Simulation summary

Formula; Space group; Case; Functional; Lowest zone-center optical phonon frequency (negative if imaginary) [cm^-1]
CsORb; F-43m; -; SevenNet-0 (machine-learned potential); 83.42
SiTiZr; I4/mmm; under biaxial strain of +2.4% in the (001) plane; r2SCAN; 134.3